{"compound": "ordered AlP0.5As0.5", "space_group": "P3m1, #156", "system": "+2.4% biaxial strain in the (0001) plane, other dimensions held", "method": "r2SCAN meta-GGA", "remark": "without LO-TO splitting", "highest zone-center phonon frequency [cm-1]": 402}
{"compound": "SbSe3Si", "space_group": "R-3, #148", "method": "SevenNet-0+D3(BJ) (machine-learned potential)", "remark": "without LO-TO splitting", "highest zone-center phonon frequency [cm-1]": 483}